Simulation summary

1. monoclinic CsAlSnO4 (No. 4): r2SCAN magnetic moment per atom 0.00 μB per atom